formula & symmetry & system & functional & remark & result & measured \\
\hline
Ag1 F4 Sc1 & P4/mmm, No. 123 & - & HSE06+BSE & - & binding energy E$_{bind}$ of the lowest momentum-direct exciton 1.694 eV; real part of the complex refractive index at 589 nm with excitonic effects 1.717 & - \\
low quartz (SiO$_2$) & - & - & HSE06+BSE & - & binding energy E$_{bind}$ of the lowest momentum-direct exciton 1.227 eV; real part of the complex refractive index at 589 nm with excitonic effects 1.638 & exciton binding energy = 0.6 eV (α-quartz, single crystal, approximate, absorption edge minus first exciton peak), refractive index = 1.544 (quartz, optical frequencies) \\
KAuICl & R3m & - & G0W0+BSE & - & binding energy E$_{bind}$ of the lowest momentum-direct exciton 2.073 eV; real part of the complex refractive index at 589 nm with excitonic effects 1.688 & - \\
Ba2AlTaO6 & Fm-3m & - & HSE06+BSE & - & binding energy E$_{bind}$ of the lowest momentum-direct exciton 0.963 eV; real part of the complex refractive index at 589 nm with excitonic effects 2.137 & - \\
Cl6 Fr2 Ga1 Na1 & Fm$\bar{3}$m, No. 225 & - & HSE06+BSE & - & binding energy E$_{bind}$ of the lowest momentum-direct exciton 0.917 eV; real part of the complex refractive index at 589 nm with excitonic effects 1.902 & - \\
F6 Hg1 Mg1 Na2 & R3, No. 146 & +1% axial strain in the [1$\bar{1}$00] direction & G0W0+BSE & - & binding energy E$_{bind}$ of the lowest momentum-direct exciton 1.794 eV; E$_{opt}$ (first bright exciton) 4.959 eV; real part of the complex refractive index at 589 nm with excitonic effects 1.524 & - \\
La1 Nb1 O6 Sr2 & R$\bar{3}$, No. 148 & - & HSE06+BSE & doubtful & binding energy E$_{bind}$ of the lowest momentum-direct exciton 0.975 eV; E$_{opt}$ (first bright exciton) 4.300 eV; real part of the complex refractive index at 589 nm with excitonic effects 2.190 & - \\
Mo1 Nb2 O8 & Cmm2, No. 35 & - & HSE06+BSE & - & binding energy E$_{bind}$ of the lowest momentum-direct exciton 0.604 eV & - \\